Simulation summary

Ta4Ru (I4/m), (110) surface, 10.2 Å film
functional: r²SCAN+D3(BJ)-ATM
workfunction: 4.07 eV

AlCuPd2(100) (No. 139), t_film = 10.0 Å
functional: r2SCAN meta-GGA
workfunction: 4.58 eV

TaTi2Ge(110) (No. 123), t_film = 11.7 Å
functional: HSE12+SOC
workfunction: 4.62 eV

Ti2VGe2 (P4/mbm), (100) surface, 9.8 Å film
functional: r²SCAN+D3(BJ)-ATM
workfunction: 4.01 eV